crystal & space group & system & method & calculated minimum direct band gap [eV] \\
\hline
GaAlBP$_3$ & Imm2 & fixed GaAlBAs$_3$ cell & hybrid DFT (HSE06) & 1.853 \\
Ga$_2$Se$_2$Te & I4$_1$md & - & DFT (LDA) & 1.638 \\
BaTiV$_2$O$_8$ & P$\bar{3}$m1 & - & PBEsol+U & 2.661 \\
GaAl$_2$B$_2$As$_5$ & R3m & fixed InAl$_2$B$_2$As$_5$ cell & DFT (r2SCAN) & 0.461 \\